We ran GGA-PBEsol on the (110) IrRu surface [I4₁/amd, No. 141] (9.4 Å thin film) and found that its work function Φ is 4.9 eV. We ran HSE on a vanadium atom occupying a zinc lattice site in wurtzite ZnS [P6₃mc, No. 186] (sublattice concentration 1/24) and found that its calculated E_LUMO − E_HOMO is 2.028 eV, its M_tot per cell is 3 Bohr magnetons and its maximum spin magnetic moment on a single atom is 2.545 Bohr magnetons. When neutral v_Au (5-fold site) in In₃Au₈La₃ [P1̄, No. 2] (28-atom supercell, elemental reference states) is calculated with HSE (remark: doubtful: it includes the strain energy of another functional's geometry), the formation enthalpy is 0.8 eV. We ran HSE03 on ZnNbSc₂ [P4/mmm, No. 123] and found that its electronic density of states near the Fermi level (within about 0.2 eV) is 0.614 states/eV per atom and its average vF is 3.964 10⁵ m/s. We ran r²SCAN on Pd substituting for Rh in LiScRhSb [F-43m] (1 in 8) and found that its a is 6.426 Å, its mean dopant–neighbour distance over the 8 closest atoms is 2.808 Å and its relative change in volume per atom is 0.906 %. When Ir_Ga in zinc-blende GaAs [F4̄3m, No. 216] (sublattice concentration 1/16) is calculated with MS1 (remark: doubtful: the moment doesn't fit the electron count, so bands are partly filled on this k-mesh), the M_tot per cell is 0.676 Bohr magnetons and the maximum spin magnetic moment on a single atom is 0.242 Bohr magnetons. When the (100) TiZnBaSe₄ surface [P4/nbm, No. 125] (12.2 Å thin film) is calculated with r²SCAN, the surface energy γ is 0.2 J/m2. When Si_Al in AlCuPt₂ [P4/mmm, No. 123] (sublattice concentration 1/8) is calculated with r²SCAN+SOC, the electronic density of states near the Fermi level (within about 0.4 eV) is 0.213 states/eV per atom. We ran r²SCAN on the (112̄0) SnIn₂SrO₆ surface [R3̄, No. 148] (11.1 Å thin film) and found that its surface energy γ is 1.1 J/m2. We ran r²SCAN+rVV10 on neutral Arᵢ in MoF₅ [C2/c, No. 15] (36 atoms per supercell) and found that its calculated largest energy gap near the Fermi level is 2.540 eV and its calculated E_LUMO − E_HOMO is 0.000 eV. We ran SCAN+rVV10 on W_V (site 2 of 3) in V₃Ba₂O₉ [P2₁, No. 4] (sublattice concentration 1/6) and found that its M_tot per cell is 3 Bohr magnetons and its maximum spin magnetic moment on a single atom is 1.447 Bohr magnetons. When Al₂Pt₂Co₂NbTi [C222, No. 21] is calculated with GGA-PBEsol, the bulk elastic modulus is 203 GPa.